DFT results

When MgAg2Li2F6 (C2/m) is calculated with r2SCAN, the principal EFG component Vzz at the Mg site is 0.56 ×10²¹ V/m², the (Vxx − Vyy)/Vzz at the Mg site is 0.10, the absolute value of the nuclear quadrupole coupling constant of magnesium is 2.68 MHz and the highest NQR transition frequency for Mg is 0.803 MHz. When Ga3NiTa2 (P6_3/mmc) is calculated with r2SCAN, the principal EFG component Vzz at the Ta site is -5.81 ×10²¹ V/m², the (Vxx − Vyy)/Vzz at the Ta site is 0.00, the absolute value of the nuclear quadrupole coupling constant of tantalum is 446 MHz, the highest NQR transition frequency for Ta is 95.5 MHz, the principal EFG component Vzz at the Ni site is 1.56 ×10²¹ V/m² and the (Vxx − Vyy)/Vzz at the Ni site is 0.00. When ZnNi8Zr3 (R3m) is calculated with r2SCAN, the principal EFG component Vzz at the Zn site is -0.39 ×10²¹ V/m², the (Vxx − Vyy)/Vzz at the Zn site is 0.00, the absolute value of the nuclear quadrupole coupling constant of zinc is 1.14 MHz and the highest NQR transition frequency for Zn is 0.342 MHz. We ran r2SCAN+U on Na3CrO4 (P21) and found that its principal EFG component Vzz at the Cr site is 9.09 ×10²¹ V/m², its (Vxx − Vyy)/Vzz at the Cr site is 0.58, its absolute value of the nuclear quadrupole coupling constant of chromium is 33.0 MHz and its highest NQR transition frequency for Cr is 17.4 MHz. We ran r2SCAN on Ni5Mg2Si4 (Fmmm) and found that its principal EFG component Vzz at the Mg site is 0.67 ×10²¹ V/m², its (Vxx − Vyy)/Vzz at the Mg site is 0.19, its absolute value of the nuclear quadrupole coupling constant of magnesium is 3.20 MHz, its highest NQR transition frequency for Mg is 0.953 MHz, its principal EFG component Vzz at the Si site is -6.30 ×10²¹ V/m² and its (Vxx − Vyy)/Vzz at the Si site is 0.35. We ran r2SCAN on IrBa3O6 (Fm-3m) and found that its principal EFG component Vzz at the O site is 5.14 ×10²¹ V/m², its (Vxx − Vyy)/Vzz at the O site is 0.04, its absolute value of the nuclear quadrupole coupling constant of oxygen is 3.18 MHz and its highest NQR transition frequency for O is 0.953 MHz. When NiY6Ge2 (P-62m) is calculated with r2SCAN, the principal EFG component Vzz at the Ni site is 4.43 ×10²¹ V/m², the (Vxx − Vyy)/Vzz at the Ni site is 0.00, the absolute value of the nuclear quadrupole coupling constant of nickel is 17.3 MHz, the highest NQR transition frequency for Ni is 8.67 MHz, the principal EFG component Vzz at the Ge site is 2.10 ×10²¹ V/m² and the (Vxx − Vyy)/Vzz at the Ge site is 0.00. When NbRh4Zn3 (P4/mmm) is calculated with r2SCAN, the principal EFG component Vzz at the Nb site is -0.20 ×10²¹ V/m², the (Vxx − Vyy)/Vzz at the Nb site is 0.00, the absolute value of the nuclear quadrupole coupling constant of niobium is 1.55 MHz, the highest NQR transition frequency for Nb is 0.259 MHz, the principal EFG component Vzz at the Rh site is -3.85 ×10²¹ V/m² and the (Vxx − Vyy)/Vzz at the Rh site is 0.61. We ran r2SCAN on Ti4Nb2Ge3C3 (C2/c) and found that its principal EFG component Vzz at the Nb site is 2.16 ×10²¹ V/m², its (Vxx − Vyy)/Vzz at the Nb site is 0.42, its absolute value of the nuclear quadrupole coupling constant of niobium is 16.7 MHz and its highest NQR transition frequency for Nb is 2.74 MHz. When La5SnSe4 (I4/m) is calculated with r2SCAN+rVV10, the principal EFG component Vzz at the Sn site is 3.36 ×10²¹ V/m², the (Vxx − Vyy)/Vzz at the Sn site is 0.00, the principal EFG component Vzz at the Se site is -1.06 ×10²¹ V/m² and the (Vxx − Vyy)/Vzz at the Se site is 0.23. We ran r2SCAN on Al3PtSc2 (R-3m) and found that its principal EFG component Vzz at the Sc site is -0.05 ×10²¹ V/m², its (Vxx − Vyy)/Vzz at the Sc site is 0.00, its absolute value of the nuclear quadrupole coupling constant of scandium is 0.262 MHz, its highest NQR transition frequency for Sc is 0.056 MHz, its principal EFG component Vzz at the Al site is -0.92 ×10²¹ V/m² and its (Vxx − Vyy)/Vzz at the Al site is 0.54. When RhMgSb (Pnma) is calculated with r2SCAN, the principal EFG component Vzz at the Mg site is -1.54 ×10²¹ V/m², the (Vxx − Vyy)/Vzz at the Mg site is 0.70, the absolute value of the nuclear quadrupole coupling constant of magnesium is 7.39 MHz, the highest NQR transition frequency for Mg is 2.06 MHz, the principal EFG component Vzz at the Rh site is 6.46 ×10²¹ V/m² and the (Vxx − Vyy)/Vzz at the Rh site is 0.53. We ran r2SCAN+rVV10 on Rb3Na2I3Cl2 (I4/mmm) and found that its principal EFG component Vzz at the Na site is 1.45 ×10²¹ V/m², its (Vxx − Vyy)/Vzz at the Na site is 0.00, its absolute value of the nuclear quadrupole coupling constant of sodium is 3.64 MHz, its highest NQR transition frequency for Na is 1.82 MHz, its principal EFG component Vzz at the Cl site is -2.34 ×10²¹ V/m² and its (Vxx − Vyy)/Vzz at the Cl site is 0.00. We ran r2SCAN on InAg6Ca2 (P-3m1) and found that its principal EFG component Vzz at the Ca site is 0.30 ×10²¹ V/m², its (Vxx − Vyy)/Vzz at the Ca site is 0.00, its absolute value of the nuclear quadrupole coupling constant of calcium is 0.293 MHz, its highest NQR transition frequency for Ca is 0.063 MHz, its principal EFG component Vzz at the Ag site is 4.77 ×10²¹ V/m² and its (Vxx − Vyy)/Vzz at the Ag site is 0.83. We ran r2SCAN on Sc3NiRu2Ga3 (P-62m) and found that its principal EFG component Vzz at the Ga site is 3.22 ×10²¹ V/m², its (Vxx − Vyy)/Vzz at the Ga site is 0.01, its absolute value of the nuclear quadrupole coupling constant of gallium is 13.3 MHz and its highest NQR transition frequency for Ga is 6.66 MHz. When In8CoCe2 (P4/mmm) is calculated with r2SCAN, the principal EFG component Vzz at the Co site is -0.33 ×10²¹ V/m², the (Vxx − Vyy)/Vzz at the Co site is 0.00, the absolute value of the nuclear quadrupole coupling constant of cobalt is 3.39 MHz and the highest NQR transition frequency for Co is 0.727 MHz.